Simulation summary

formula, theory, remark, thermochemical threshold at 0 K [eV]
dissociative ionization of gaseous RuI₂ into RuI + I⁺ + 2 e⁻ by electron impact, ωB97M-V//ωB97X-D3(BJ), "not checked against measurements; includes a large, rough spin-orbit shift", 12.79